At the r2SCAN+rVV10 level, BuNH2 adsorbed on bare θ-TaN(0001), ending in Ta (coverage 1.12 per nm², intact) (remark: the surface is metastable, as it has a lower form) shows a shortest bond from adsorbate N to surface Ta of 2.29 Å, a largest change in C-N bond length on adsorption of 0.027 Å, a largest adsorption-induced change in C-C bond length of -0.013 Å and a largest change in C-H bond length on adsorption of 0.012 Å.